Simulation summary

ZrW₂S₂Se₄ in P3̄m1 / rVV10 / lowest optical phonon at the zone centre (negative if imaginary): 22.23 cm⁻¹
Sc₂RuIr in P4/mmm / OFR2 / density of states within about 0.4 eV of the Fermi level: 0.516 states/eV per atom / energy of mixing from ScIr and ScRu in the Pm-3m structure: -40.60 meV/atom